Formula & Symmetry & Method & Remark & Result \\
\hline
Ni$_2$O$_2$F & C2/m & r²SCAN & the magnetic order is undecided & largest atomic magnetic moment 1.55 μB; magnetization 0.45 T; modulus of the electron spin polarization P(E$_F$) 100 %; lowest energy among non-FM spin configurations, referenced to FM -22 meV per magnetic atom \\
lanthanum nickel oxide (LaNiO$_3$) & R$\bar{3}$c & r²SCAN+U & - & largest atomic magnetic moment 1.22 μB; magnetization 0.20 T; modulus of the electron spin polarization P(E$_F$) 100 % \\
bismuth cobalt hafnium oxide (Bi$_2$CoHfO$_6$) & R3 & r²SCAN+U & - & largest atomic magnetic moment 2.61 μB; magnetization 0.00 T; lowest energy among non-FM spin configurations, referenced to FM -1 meV per magnetic atom \\
β-CrAsO$_4$ & - & r²SCAN & - & largest atomic magnetic moment 2.38 μB; magnetization 0.00 T; lowest energy among non-FM spin configurations, referenced to FM -1 meV per magnetic atom \\
CaMnH3 & Pm-3m & r²SCAN & - & largest atomic magnetic moment 2.77 μB; magnetization 0.79 T; modulus of the electron spin polarization P(E$_F$) 73 %; lowest energy among non-FM spin configurations, referenced to FM 44 meV per magnetic atom \\
radium vanadium tungsten oxide (Ra$_2$VWO$_6$) & Fm$\bar{3}$m & r²SCAN+U & - & largest atomic magnetic moment 2.16 μB; magnetization 0.00 T; lowest energy among non-FM spin configurations, referenced to FM -42 meV per magnetic atom \\
NaOsSiO$_6$ & P312 & r²SCAN & - & largest atomic magnetic moment 0.38 μB; magnetization 0.00 T; lowest energy among non-FM spin configurations, referenced to FM -12 meV per magnetic atom \\
neodymium iron osmium boride (Nd$_2$FeOs$_3$B$_4$) & C2 & GGA-PBE & 4f moments left out & largest atomic magnetic moment 0.31 μB; magnetization 0.02 T; modulus of the electron spin polarization P(E$_F$) 22 %; lowest energy among non-FM spin configurations, referenced to FM 0.0 meV per magnetic atom \\
zinc technetium oxide (Zn$_2$TcO$_4$) & P4$_1$22 & r²SCAN & - & largest atomic magnetic moment 1.68 μB; magnetization 0.00 T; lowest energy among non-FM spin configurations, referenced to FM -27 meV per magnetic atom \\
Fe$_2$GeN$_3$ & Imm2 & r²SCAN & - & largest atomic magnetic moment 3.14 μB; magnetization 0.00 T; modulus of the electron spin polarization P(E$_F$) 0.0 % \\
sodium calcium vanadium fluoride (Na$_2$Ca$_3$V$_2$F$_{12}$) & Cm & r²SCAN+U & - & largest atomic magnetic moment 2.21 μB; magnetization 0.00 T; lowest energy among non-FM spin configurations, referenced to FM -70.6 meV per magnetic atom \\
bismuth nickel oxide (BiNi$_3$O$_6$) & R3 & r²SCAN+U & - & largest atomic magnetic moment 1.71 μB; magnetization 0.11 T; modulus of the electron spin polarization P(E$_F$) 100 %; lowest energy among non-FM spin configurations, referenced to FM -7 meV per magnetic atom \\